First-principles data

crystal & space group & case & method & energy relative to the unstrained cell [meV/atom] & uniaxial stress, positive in tension [GPa] \\
\hline
KRbCl₂ & P4/mmm & uniaxial strain ε = -1.6% along [001] & PET-OMAD-S (machine-learned potential) & 1.016 & -0.738 \\